Computed values

r2SCAN meta-GGA gives a Re atom occupying an Al lattice site in rhombohedral lanthanum aluminium oxide (R-3c) a d_min(Re–O), q = -2 of 2.10 Å and a displacement of Re from the lattice site in charge state -2 of 0.01 Å.